Calculated properties

* ordered SrSe0.8Te0.2 (space group No. 87), point defect Sb_Se, sublattice concentration 1/16: GGA-PBEsol substitution energy 3.36 eV